First-principles data

amorphous Al₂O₃ with 7.2 OH per 100 Å² of surface, reaction Mo(CO)6 → Mo(CO)5* + CO at a full inhibitor layer of (dimethylamino)trimethylsilane (bound by SiMe3(NMe2) + H* → SiC3H9* + C2H7N; 2.7 per nm²), A = 1.11 nm² per cell; r2SCAN+rVV10 (remark: not checked against measurements; from a constrained structure, not a true saddle; one patch of a glass that a learned potential made; the slab has a lower form); ΔE_TS (vs. separated reactants): 1.44 eV; activation energy from the adsorbed state: 2.06 eV
Rh in Fm-3m, Pb on Rh's site; LAK + defect scattering theory; Δρ_0/c in the dilute limit: 3.39 μΩ cm per at.%
a free-standing (001) film of 8 cation layers cut from polar orthorhombic (Pca21) ZrO2, polar axis c, with 1 × (OH⁻ added on the positive face and H⁺ added on the negative face) per 27 Å² cell; one-shot HSE06 on r2SCAN+rVV10 orbitals and geometries (remark: not checked against measurements); surface energy per unit area (mean of both faces, relative to the crystal and free H2O at 0 K): 1.18 J/m²; formation energy relative to monoclinic P21/c bulk and gas-phase H₂O at 0 K: 308.6 meV per cation; relative energy of the parent bulk polymorph, referenced to bulk monoclinic P21/c: 62.4 meV per cation
InGaZnO₄ (amorphous), O atom (neighbours In at 2.07 Å (which has 6 O), In at 2.12 Å (6 O), In at 2.21 Å (6 O)), defect-free, melt-quenched sample 6, broadened by 1 eV, energy scale aligned to the experimental peak of ZnO; LAK with a full core hole on r2SCAN geometries (remark: not checked against measurements; a learned potential made the glass); O K-edge σ_abs at peak 1 of 2: 1.07 Mb; O K-edge XAS intensity at the top of peak 2 of 2 (as a cross section): 0.75 Mb
C in Fd-3m, interstitial Ti, in the lowest form on its migration path; r2SCAN (remark: this method missed its lab check); P_min (q = 0), lowest principal value of the elastic dipole tensor P_ij (P > 0 for expansion): 21.5 eV; second-largest principal component of the elastic dipole tensor for charge state 0 (positive if the defect expands the lattice): 21.5 eV; elastic dipole tensor, max. principal value (q = 0, > 0 for expansion): 133.1 eV
Si-C bond breaking by F⁻ in the water-solvated SiF₃-CH₃ cluster model of a low-dielectric-constant organosilicate, extra explicit waters: 4, etchant: 1 M, mechanism: associative; PBE0-D3(BJ)/SMD//B3LYP-D4 (remark: this method missed its lab check); Gibbs free energy barrier at 25 °C (largest rise from the reactants or any preceding minimum): 119.9 kJ/mol; log10 of the reaction rate per bond in 1/s from the Eyring equation at 25 °C with 1 M etchant: -8.2
Y–Ga co-doped polar o-phase Hf₀.₅Zr₀.₅O₂ (Pca2_1) with Y on 6.25% and Ga on 6.25% of cation sites, compensated by vacancies on 3.12% of O sites, zero stress, one Hf₁₄Zr₁₄Y₂Ga₂O₆₂ special quasirandom structure (SQS); r2SCAN+rVV10; mean Y charge state from Bader partitioning, positive for electron loss: 2.25 e; mean Hf charge state from Bader partitioning, positive for electron loss: 2.72 e; mean Zr charge state from Bader partitioning, positive for electron loss: 2.68 e; mean Ga charge state from Bader partitioning, positive for electron loss: 1.99 e; mean O charge state from Bader partitioning, positive for electron loss: -1.36 e
Ti(NMe2)4 adsorbed on a free monolayer of h-BN, molecularly adsorbed at 0.74 per nm²; r2SCAN+rVV10 (remark: not checked against measurements); ΔE_ads (negative means binding): -0.62 eV